chlorosodalite (Al₃Na₄Si₃O₁₂Cl) / r²SCAN / largest Pockels coefficient 0.13 pm/V / largest n3r 0.41 pm/V / largest n3r over the permittivity along the field 0.09 pm/V / refractive index 1.485; vs expt.: refractive index 1.483 (sodalite, at 589 nm)
AlLu₃O₆ (space group Cmc2₁, No. 36) / r²SCAN / largest Pockels coefficient 1.14 pm/V / largest n3r 8.42 pm/V / largest n3r over the permittivity along the field 0.64 pm/V
Zn2GeSiAs4 (space group I-4) / r²SCAN / largest Pockels coefficient 3.80 pm/V / largest n3r 161 pm/V / largest n3r over the permittivity along the field 11.7 pm/V
GaAlO3 (space group Pna21) / r²SCAN / largest Pockels coefficient 0.60 pm/V / largest n3r 3.82 pm/V / largest n3r over the permittivity along the field 0.29 pm/V
indium monotelluride (space group R3m, No. 160) / r2SCAN and r2SCAN+rVV10 / largest Pockels coefficient 3.62 pm/V / largest n3r 93.9 pm/V / largest n3r over the permittivity along the field 8.06 pm/V
AlY₃S₆ (space group Cmc2₁, No. 36) / r²SCAN / largest Pockels coefficient 2.03 pm/V / largest n3r 27.9 pm/V / largest n3r over the permittivity along the field 2.27 pm/V
TeS (space group P1, No. 1) / r2SCAN and r2SCAN+rVV10 / largest Pockels coefficient 20.3 pm/V / largest n3r 767 pm/V / largest n3r over the permittivity along the field 46.5 pm/V
InZnF₄ (space group P1, No. 1) / r²SCAN / largest Pockels coefficient 3.55 pm/V / largest n3r 23.9 pm/V / largest n3r over the permittivity along the field 1.56 pm/V
BeZnO₂ (space group I4̄2d, No. 122) / r²SCAN / largest Pockels coefficient 1.35 pm/V / largest n3r 9.12 pm/V / largest n3r over the permittivity along the field 1.08 pm/V
Y₃La₅O₁₂ (space group I2₁2₁2₁, No. 24) / r²SCAN / largest Pockels coefficient 0.45 pm/V / largest n3r 3.47 pm/V / largest n3r over the permittivity along the field 0.22 pm/V
high-temperature barium germanate / r²SCAN / largest Pockels coefficient 0.98 pm/V / largest n3r 5.28 pm/V / largest n3r over the permittivity along the field 0.45 pm/V
BiMg₂BaSb (space group P3m1, No. 156) / r2SCAN and r2SCAN+rVV10 / largest Pockels coefficient 0.59 pm/V / largest n3r 17.5 pm/V / largest n3r over the permittivity along the field 1.08 pm/V
Au₆Cs₄S₅ (space group P31m, No. 157) / r2SCAN and r2SCAN+rVV10 / largest Pockels coefficient 2.94 pm/V / largest n3r 21.4 pm/V / largest n3r over the permittivity along the field 3.80 pm/V
BaS₃O₉ (space group P2₁, No. 4) / r²SCAN / largest Pockels coefficient 2.92 pm/V / largest n3r 11.1 pm/V / largest n3r over the permittivity along the field 1.86 pm/V
SnMg₂GeP₄ (space group I4̄, No. 82) / r²SCAN / largest Pockels coefficient 3.43 pm/V / largest n3r 81.5 pm/V / largest n3r over the permittivity along the field 7.65 pm/V
RuNiZr₂Sb₂ (space group I4̄2d, No. 122) / r²SCAN / largest Pockels coefficient 0.65 pm/V / largest n3r 47.4 pm/V / largest n3r over the permittivity along the field 1.84 pm/V